Crystal & Space group & System & Method & Remark & Surface energy [J/m2] \\
\hline
Ti4Os5Ge & P21/m & (10-2) facet & r2SCAN & - & 3.10 \\
MoSiO5 & P212121 & (201) facet & r²SCAN+U+rVV10 & - & 0.91 \\
Bi2BeS4 & P21/c & (11-1) facet & r2SCAN & - & 0.29 \\
Ra5Hf12N18 & P-31m & (0001) facet & r2SCAN & - & 1.39 \\
BaLu2O4 & Pnma & (100) surface & r2SCAN & - & 0.99 \\
LaBiGa2O6 & Cmc21 & (010) surface & r2SCAN & - & 1.23 \\
Ca8Ga12O25(O2) & R3m & (21-31) facet & r2SCAN & - & 1.23 \\
MnMoTeO6 & P21212 & (001) facet & r²SCAN+U+rVV10 & - & 0.28 \\
BaCa2N2 & P-3m1 & (01-12) facet & r2SCAN & - & 0.59 \\
Al3SbP2 & P-4m2 & (116) facet & r²SCAN+rVV10 & - & 0.89 \\
Re5Pd2 & R-3m & (0001) facet & r2SCAN & - & 1.49 \\
Pt5Cu3Zn & P-3m1 & (0001) surface & r2SCAN & - & 1.05 \\
Tl9GaTi3O12 & Pm & (001) surface & r2SCAN & - & 0.21 \\
Sr3W2O9 & C2/c & (10-2) facet & r2SCAN & - & 0.65 \\
ordered LiMg0.3Zn0.7N & C222 & (511) facet & r2SCAN & may be polar & 1.13 \\
Ti3SiN2 & P63/mmc & (10-10) facet & r2SCAN & - & 1.63 \\
Y2AcS4 & Cmcm & (023) facet & PBEsol & - & 0.72 \\
Ti3W3Re3Pd & P4/mmm & (110) facet & r2SCAN & - & 3.00 \\
TlPb7 & Fm-3m & (100) facet & r2SCAN & - & 0.32 \\
Ni3Ga2GeSi3 & Cmce & (401) surface, no spin & r2SCAN & - & 1.28 \\
ZnTiO3 & C2/m & (101) facet & r2SCAN & may be polar & 0.93 \\
ZnTa2O6 & Pbcn & (010) facet & r2SCAN & - & 1.10 \\
Ni2Si3P3 & R-3 & (11-20) surface, no spin & r2SCAN & - & 1.24 \\
NiGeTe & P213 & (221) facet, spin-restricted & r2SCAN & - & 0.68 \\
InTaO3 & Fd-3m & (331) facet, a different cut & r2SCAN & perhaps lowered by a distortion & 0.98 \\
Bi4In2S9 & P-3c1 & (01-12) surface & r²SCAN+rVV10 & - & 0.40 \\
Mg2CuZn3 & P63/mmc & (11-24) facet & r2SCAN & - & 1.19 \\
LiTi3S6 & P-3m1 & (0001) facet & r²SCAN+rVV10 & - & 0.19 \\
MgCr3N4 & P21/m & (011) facet & r2SCAN & - & 1.63 \\
Dy3Ni3Cu & Cmcm & (130) surface, no spin & r2SCAN & - & 1.34 \\
LiScSiO4 & Pnma & (101) facet & r2SCAN & - & 1.16 \\
ScSnSbO6 & P42nm & (110) facet & r2SCAN & - & 1.28 \\